{"formula": "reaction Ru(dmbd)(CO)3* → Ru(dmbd)(CO)2* + CO* on Al-terminated RuAl(100) precovered with 16.1 H per nm²", "case": "1.61 nm² cell, dmbd: 2,3-dimethylbutadiene", "xc": "rev-vdW-DF2", "remark": "this method missed its lab check on clean surfaces' barriers; the barrier may be too high, as the path starts above the reactants' lowest state; the saddle has no imaginary mode on a rigid slab", "activation energy from the adsorbed reactant [eV]": 0.85, "transition-state energy relative to the gas-phase reactant [eV]": -1.53, "transition-state destabilization relative to the clean surface, both energies referenced to the gas (positive = less stable) [eV]": -0.96}
{"formula": "reaction Rh(acac)(cod)* → Rh(CH3C(O)CHC(CH2)O)(cod)* + H* on Rh(211)", "case": "acac: acetylacetonate, cod: 1,5-cyclooctadiene", "xc": "optB88-vdW//rev-vdW-DF2", "remark": "the same calculation in rev-vdW-DF2 missed its lab check", "activation energy from the adsorbed reactant [eV]": 0.50, "transition-state energy relative to the gas-phase reactant [eV]": -2.96}
{"formula": "reaction Ti(CH3CH(CH3)O)* → Ti(CH3C(CH3)O)* + H* on Si/Ti-terminated C54-TiSi2(131) (axes a < b < c)", "xc": "rev-vdW-DF2", "remark": "this method missed its lab check", "activation energy from the adsorbed reactant [eV]": 0.97}
{"formula": "MoO₂Br₂* → MoOBr₂* + O* on Mo(321) precovered with 5.4 Si/nm²", "case": "1.11 nm² cell", "xc": "r2SCAN+rVV10//rev-vdW-DF2", "remark": "the same calculation in rev-vdW-DF2 missed its lab check on clean surfaces' barriers; it may split as it lands", "activation energy from the adsorbed reactant [eV]": 0.43}